{"formula": "uncovered (0001) face of ruthenium", "case": "C atom (in C10H9Ru; bonded to 2 C and Ru, and to 3 Ru of the surface) of the adsorbed product of the step RuCp2 → C10H9Ru* + H* (RuCp2 dissociates at a C-H bond of a ring), surface concentration Γ = 0.99 nm⁻²", "xc": "PBEsol ΔSCF on r²SCAN+rVV10 geometries", "remark": "not checked against measurements; the product may have lower forms", "work-function-corrected C 1s BE shift (adsorbate-free surface Φ added) relative to C bonded to H, 2 C and Ru in gas-phase Ru(C5H5)2 [eV]": -0.23}
{"formula": "aqueous cleavage of the Si-Si bond of Si(OH)-Si across the dimer of a nine-atom cage cut from Si(100) and capped with H (a cluster model of silicon) by F⁻", "case": "1 M etchant, 3 more waters treated explicitly, associative channel", "xc": "LC-ωPBE-D3(BJ)/SMD//B3LYP-D4", "remark": "this method missed its lab check", "ΔG(separated reactants → product complex) at 25 °C [kJ/mol]": -38.3}